Calculated properties

DFT (r2SCAN) predicts that GaBr2O4(ClO2) (P1) (remark: without LO-TO splitting) has a top zone-centre optical mode of 824 1/cm.
DFT (r2SCAN) predicts that Cs2Mo3O9(SeO3) (P63) (remark: without LO-TO splitting) has a top zone-centre optical mode of 977 1/cm.
DFT (r2SCAN) predicts that Cd2Ti3O8 (C2/m) (remark: without LO-TO splitting) has a top zone-centre optical mode of 701 1/cm.
DFT (r2SCAN) predicts that OsSbS (P21/c) (remark: without LO-TO splitting) has a top zone-centre optical mode of 430 1/cm.
r2SCAN+rVV10 gives NaSrAs (P-62m) (remark: without LO-TO splitting) a top zone-centre optical mode of 219 1/cm.
r2SCAN+rVV10 gives BiCdSe2I (C2/m) (remark: without LO-TO splitting) a top zone-centre optical mode of 193 1/cm.
DFT (r2SCAN) gives GaPO4 (Pnma) (remark: without LO-TO splitting) a top zone-centre optical mode of 1240 1/cm.
r2SCAN+D4 gives NbCO4 (Cmm2) (remark: without LO-TO splitting) a top zone-centre optical mode of 1713 1/cm.
hybrid DFT (HSE06) predicts that CaZnSi (F-43m) (remark: without LO-TO splitting) has a top zone-centre optical mode of 307 1/cm.
r2SCAN+rVV10 predicts that RbAu3Te2 (P-3m1) (remark: without LO-TO splitting) has a top zone-centre optical mode of 204 1/cm.
r2SCAN+rVV10 gives LiBiS2 (C2/m) (remark: without LO-TO splitting) a top zone-centre optical mode of 288 1/cm.
r2SCAN+rVV10 gives K2HgF4 (I4/mmm) (remark: without LO-TO splitting) a top zone-centre optical mode of 417 1/cm.
r2SCAN+D4 gives LiBiSeBr2 (Cmcm) (remark: without LO-TO splitting) a top zone-centre optical mode of 421 1/cm.
r2SCAN+rVV10 predicts that RbTaOCl4 (P4) (remark: without LO-TO splitting) has a top zone-centre optical mode of 591 1/cm.
DFT (r2SCAN) gives B2O3 (Fdd2) (remark: without LO-TO splitting) a top zone-centre optical mode of 1530 1/cm.
DFT (r2SCAN) predicts that TlAcSe2 (I41/amd) (remark: without LO-TO splitting) has a top zone-centre optical mode of 131 1/cm.